Q: What does r2SCAN+rVV10 give for C5H9NO2PbS (P21)?
A: The nearest neighbours (N–H) is 1.03 Å, the nearest neighbours (H–C) is 1.09 Å, the nearest neighbours (C–O) is 1.24 Å, the nearest neighbours (C–C) is 1.52 Å, the nearest neighbours (C–S) is 1.86 Å and the nearest neighbours (N–Pb) is 2.47 Å.